- LiSrBr₂Cl [Pnma, no. 62]: r2SCAN+rVV10 net magnetization 0.00 μ_B/atom
- PdPtCu [P3m1, no. 156]: r²SCAN net magnetization 0.00 μ_B/atom
- Ni₃Ga₂Al [Cmcm, no. 63]: r²SCAN net magnetization 0.00 μ_B/atom
- CuTcO₄ [Cmcm, no. 63]: r2SCAN+rVV10 net magnetization 0.00 μ_B/atom
- LuB [Cmcm]: GGA-PBE net magnetization 0.00 μ_B/atom
- Ta₈Nb₂Hg₄C₅ [P-3m1, no. 164]: r²SCAN net magnetization 0.00 μ_B/atom
- LiIr3B4 [P63/m]: r²SCAN net magnetization 0.00 μ_B/atom
- RaYPt₂ [Pmmn, no. 59]: r²SCAN net magnetization 0.00 μ_B/atom
- TlAsO₃ [Pbcm, no. 57]: r2SCAN+rVV10 net magnetization 0.00 μ_B/atom
- Rh₃Ga₅Ge₂ [I-43m, no. 217]: r²SCAN net magnetization 0.00 μ_B/atom
- TlCu₅Se₃ [P4/mmm, no. 123]: r²SCAN net magnetization 0.00 μ_B/atom
- La₃Au₄Ge₄ [Immm, no. 71]: r²SCAN net magnetization 0.00 μ_B/atom
- UWO₆ [Amm2, no. 38]: r2SCAN+D4 net magnetization 0.00 μ_B/atom
- Ba₂GdPaO₆ [P2₁/c, no. 14]: r²SCAN (remark: the magnetic order is undecided) net magnetization 0.00 μ_B/atom
- lead(II) sulfate (PbSO₄) [I4₁/a, no. 88]: GGA-PBEsol net magnetization 0.00 μ_B/atom
- Ba₃La₄O₉ [R3, no. 146]: r²SCAN net magnetization 0.00 μ_B/atom
- NaNbN₂ [R-3m, no. 166]: r²SCAN net magnetization 0.00 μ_B/atom
- pyrochlore lanthanum hafnium oxide [Fd-3m, no. 227]: r²SCAN net magnetization 0.00 μ_B/atom
- NaTc₃Rh₃P₄ [P-6m2, no. 187]: GGA-PBEsol net magnetization 0.00 μ_B/atom
- YNbN2 [R-3m]: GGA-PBE net magnetization 0.00 μ_B/atom
- Re₂Pd₂Ag [P-3m1, no. 164]: BEEF-vdW net magnetization 0.00 μ_B/atom
- CsIrPtSb2 [I-4m2]: r2SCAN+rVV10 net magnetization 0.00 μ_B/atom
- ZrVGe [I4/mmm, no. 139]: r2SCAN+rVV10 net magnetization 0.00 μ_B/atom
- TiPt [Cmcm, no. 63]: GGA-PBE net magnetization 0.00 μ_B/atom